the gas-phase dissociative ionization e⁻ + Co(CO)(NO)(PF3) → Co(CO)(PF3)⁺ + NO + 2 e⁻
functional: PBE0-D3(BJ)//ωB97X-D3(BJ)
remark: not checked against measurements
thermochemical threshold at 0 K: 8.67 eV

gas-phase ion-pair formation e⁻ + W(CO)(NH3) → W(NH3)⁻ (as loosely held pieces) + CO⁺ + e⁻
functional: B2GP-PLYP-D3(BJ)//ωB97X-D3(BJ)
remark: not checked against measurements
thermochemical threshold at 0 K: 15.62 eV

fragmentation of gaseous Sn(CF<sub>3</sub>) into Sn⁻ and CF<sub>3</sub> upon electron attachment
functional: B2GP-PLYP-D3(BJ)//ωB97X-D3(BJ)
remark: not checked against measurements
thermochemical threshold at 0 K: 1.15 eV

gas-phase dissociative ionization e⁻ + Si(NH2)(OMe) → Si(OMe) + NH2⁺ + 2 e⁻
functional: PBE0-D3(BJ)//ωB97X-D3(BJ)
remark: not checked against measurements
thermochemical threshold at 0 K: 15.41 eV

production of OH⁻ plus HOCO by dissociative attachment of a free electron to vapor-phase CO(OH)<sub>2</sub>, parent molecule: carbonic acid
functional: B2GP-PLYP-D3(BJ)//ωB97X-D3(BJ)
remark: not checked against measurements
thermochemical threshold at 0 K: 2.97 eV

the gas-phase ion-pair formation e⁻ + CH3CF2CH3 → CH3CF2⁺ + CH3⁻ + e⁻, parent molecule: 2,2-difluoropropane
functional: PBE0-D3(BJ)//ωB97X-D3(BJ)
remark: not checked against measurements
thermochemical threshold at 0 K: 11.74 eV

electron-impact ion-pair formation from gas-phase SnH<sub>3</sub>(SiH<sub>3</sub>) giving SnH<sub>2</sub>(SiH<sub>3</sub>)⁺ and H⁻
functional: CCSD(T)//ωB97X-D3(BJ)
remark: not checked against measurements
thermochemical threshold at 0 K: 9.62 eV

the gas-phase dissociative electron attachment e⁻ + RhMe(CO) → Rh(CO) + CH3⁻
functional: CCSD(T)//ωB97X-D3(BJ)
remark: not checked against measurements; some of this molecule's thresholds have a large triples correction
thermochemical threshold at 0 K: 2.35 eV

gas-phase dissociative ionization e⁻ + TMCTS → C3H13O4Si4⁺ (SMILES C[SiH]1O[SiH]O[SiH](C)O[SiH](C)O1) (rearranged) + CH3 + 2 e⁻, parent molecule: 2,4,6,8-tetramethylcyclotetrasiloxane
functional: PBE0-D3(BJ)//ωB97X-D3(BJ)
remark: not checked against measurements
thermochemical threshold at 0 K: 9.47 eV

dissociative electron ionisation of an isolated SnClBr molecule into SnCl⁺, atomic bromine and 2 outgoing electrons
functional: CCSD(T)//ωB97X-D3(BJ)
remark: not checked against measurements
thermochemical threshold at 0 K: 10.49 eV

gas-phase dissociative electron attachment e⁻ + SnMe3(CH2tBu) → SnMe3 + CH2tBu⁻
functional: r²SCAN-D4//ωB97X-D3(BJ)
remark: not checked against measurements
thermochemical threshold at 0 K: 2.62 eV

gas-phase dissociative electron attachment e⁻ + Zr(NMe2)(OH)3 → Zr(OH)3 + NMe2⁻
functional: r²SCAN-D4//ωB97X-D3(BJ)
remark: not checked against measurements
thermochemical threshold at 0 K: 3.06 eV